{"formula": "tetragonal GaNi₆Mg", "sg": "P4/mmm, tetragonal", "xc": "GGA-PBEsol", "formation energy [eV per atom]": -0.2}